DFT-PBEsol gives Sc2Mn3Ge (space group P63/mmc) a cell parameter a of 4.893 Å, a unit cell dimension c of 8.093 Å, a crystal density of 6.479 g cm⁻³, an average nearest-neighbour interatomic distance of 2.509 Å and a closest atom–atom distance of 2.270 Å.

PET-OMAD-S (machine-learned potential) gives Bi_Pd^0 in Pt4Pd4Bi (space group I4/mmm) (27-atom host supercell, chemical potentials taken from the elemental phases) a formation enthalpy of 0.72 eV.